DFT results

We ran PET-OMAD-S (machine-learned potential) on Ga7NAs6 in I-4m2 and found that its ΔHf is -0.23 eV atom⁻¹.
When Sr2Au in Fm-3m is calculated with LDA, the ΔHf is -0.51 eV atom⁻¹.
We ran WC on Zr4TiZn in P4/mmm (remark: doubtful: it includes the strain energy of another functional's geometry) and found that its ΔHf is -0.05 eV atom⁻¹.
We ran r2SCAN on Ba2SeS2 in Cmc21 and found that its ΔHf is -1.87 eV atom⁻¹.
We ran HSE06 on La2LiCuSi2 in P-6m2 and found that its ΔHf is -0.64 eV atom⁻¹.
Measurements on BaAl2O4 (P63) find a formation enthalpy of -557.88 kcal/mol, or -3.456 eV/atom (298 K). We ran AM05 on BaAl2O4 in C2 and found that its ΔHf is -3.02 eV atom⁻¹.
When pseudobrookite Ga2TiO5 is calculated with PBEsol, the ΔHf is -2.35 eV atom⁻¹.
When TaTiWMo in P4mm is calculated with r2SCAN, the ΔHf is -0.04 eV atom⁻¹.
When HfMnAu4 in C2/m is calculated with r2SCAN+rVV10, the ΔHf is -0.48 eV atom⁻¹.
When ZnRh2NiC in P4/mmm is calculated with r2SCAN, the ΔHf is -0.14 eV atom⁻¹.
We ran LDA on RuMoSi4C6 in P3m1 (remark: doubtful: it includes the strain energy of another functional's geometry) and found that its ΔHf is 0.14 eV atom⁻¹.
We ran r2SCAN+rVV10 on ordered MoTe0.5Se1.5 in C2/m and found that its ΔHf is -0.63 eV atom⁻¹.